First-principles data

We ran WC on I substituting for Te (site 2 of 2) in a sheet of Mo5S7SeTe2 (16.7% I) and found that its net spin magnetization integrated over the cell is 1 μB and its largest atomic spin magnetic moment is 0.513 μB. When a substitutional Nb impurity at the Ta site in Ta2Pt in I4/mcm (substituted fraction x = 1/16) is calculated with DFT-r2SCAN, the substitutional energy is 0.0 eV. When the (001) surface of TaIrSi in Pnma (10.9 Å film) is calculated with DFT-PBEsol, the electron work function is 4.6 eV. When a substitutional As impurity at the Ge site in CdGeP2 chalcopyrite (substituted fraction x = 1/8) is calculated with DFT (LDA) (remark: doubtful: it includes the strain energy of another functional's geometry), the substitutional energy is 1.4 eV. We ran DFT-PBEsol on Cs2ZnCl2F3 in Cmmm and found that its formation energy from the elements is -2.0 eV/atom. We ran HISS on Hg2ZnS3 (100) in Cmc21 (d_slab = 18.1 Å) and found that its calculated smallest valence-to-conduction band gap at the same k-point is 2.104 eV. We ran DFT-HSE06 on CaMg3Mo4O16 in C2 and found that its calculated E_g is 4.0 eV. We ran SevenNet-l3i5 (machine-learned potential) on YMn4Si2 in Cmmm (remark: without LO-TO splitting) and found that its ω_max(Γ) is 392 cm-1. We ran BEEF-vdW on MgPt5Pd2 in I4/mmm (remark: doubtful: it includes the strain energy of another functional's geometry) and found that its formation energy from the elements is -0.3 eV/atom. We ran PET-OMAD-S (machine-learned potential) on Al4HfZr2C6 in R-3m and found that its V/N is 12 Å3/atom. When BaPd2Ge in P63/mmc is calculated with PET-OMat-S (machine-learned potential) (remark: without LO-TO splitting), the ω_max(Γ) is 175 cm-1. We ran DFT-HSE06 on a thin film exposing the (001) face of CaIn2Ir4Sn4 (around 14 Å in thickness, indices relative to the ordered structure's axes) and found that its electron work function is 4.8 eV. We ran MS-PBEl on Rh substituting for Ga in B2 CoGa in Pm-3m (1 in 16) and found that its density of states N(E) averaged over approximately E_F ± 0.4 eV is 0.644 states/eV per atom. We ran MACE-MPA-0 (machine-learned potential) on NbPd2 in I4/mmm and found that its V/N is 16 Å3/atom. We ran DFT-r2SCAN on SrZnGa2 (001) in Cmcm (d_slab = 6.7 Å) (remark: doubtful) and found that its density of states N(E) averaged over approximately E_F ± 0.2 eV is 0.374 states/eV per atom. When a substitutional C impurity at the N site (site 4 of 4) in Mg2SnSiN4 in P21 (substituted fraction x = 1/16) is calculated with optB88-vdW (remark: doubtful: it includes the strain energy of another functional's geometry), the substitutional energy is 3.7 eV. We ran DFT-HSE06 on Zr3SiC in Cmcm and found that its incompressibility is 162 GPa. We ran BEEF-vdW on Si2CGe in Fmm2 and found that its calculated E_g is 0.0 eV. When Cs2Rb2Na8AsP3 in Fmm2 is calculated with SevenNet-0 (machine-learned potential) (remark: doubtful: it relaxed to a cell whose proportions differ from the given one's by over 8%), the V/N is 33 Å3/atom. When La2ZnVO6 in R-3 is calculated with DFT-HSE06, the length of lattice vector a is 5.598 Å, the unit cell dimension c is 13.25 Å, the theoretical density is 6.789 g cm⁻³, the avg. NN distance r_NN is 2.030 Å and the shortest nearest-neighbor distance is 1.920 Å. We ran optB88-vdW on CrNi4 (101) in I4/m (d_slab = 8.7 Å) (remark: doubtful: it includes the strain energy of another functional's geometry) and found that its E_surf is 3.2 J/m^2. We ran GFN1-xTB (tight binding) on Ga2Al2PSbAs2 in Pm and found that its incompressibility is 64 GPa. We ran WC on Ta substituting for W in Ba2ZnWO6 in Fm-3m (1 in 4) (remark: doubtful: it includes the strain energy of another functional's geometry) and found that its substitutional energy is -0.3 eV. We ran DFT (LDA) on the (110) surface of Ag2SnTiS4 in Pmn21 (10.5 Å film) and found that its calculated E_g is 1.3 eV. We ran HISS on the (010) surface of NbCoP in Pnma (3.6 Å film) and found that its electron work function is 4.5 eV. When a substitutional W impurity at the Ta site (next to 6 N) in Ta2Nb4CN5 in Pmm2 (substituted fraction x = 1/8) is calculated with r2SCAN+SOC, the density of states N(E) averaged over approximately E_F ± 0.4 eV is 0.248 states/eV per atom. We ran r2SCAN+SOC on Co3Sn7 in Im-3m and found that its density of states N(E) averaged over approximately E_F ± 0.4 eV is 0.417 states/eV per atom. We ran HISS on a thin film exposing the (100) face of ordered In0.5Ga0.5N (~8 Å slab cut parallel to {11-20} of the hexagonal parent structure, with Al occupying the outermost In sites) and found that its valence band maximum below the vacuum level is 6.6 eV. When Mg2Ti3AlS8 in R-3m is calculated with PBEsol+DMFT, the largest long-lived d-shell local moment in the paramagnetic state is 0.659 μB and the instantaneous d-shell moment (maximum over sites) is 1.534 μB. We ran DFT-HSE06 on a substitutional Mn impurity at the Hf site in Hf3VC4 in Pm-3m (substituted fraction x = 1/12) and found that its density of states N(E) averaged over approximately E_F ± 0.4 eV is 0.193 states/eV per atom, its spin polarisation in the vicinity of the Fermi level is 9.13 %, its net spin magnetization integrated over the cell is 3.211 μB and its largest atomic spin magnetic moment is 3.129 μB. We ran DFT-r2SCAN on the (110) surface of Co2PtNiAl2 in P4mm (7.9 Å film) and found that its calculated E_g is 0.0 eV. We ran DFT-PBEsol on PtNiCu3 in C2 and found that its density of states N(E) averaged over approximately E_F ± 0.4 eV is 0.959 states/eV per atom.